Computed values

When CdZnSb3As (P21/c) is calculated with r2SCAN, the enthalpy of formation is -0.10 eV/atom.
We ran r2SCAN on Ta4ReRu (Cmmm) and found that its enthalpy of formation is -0.40 eV/atom.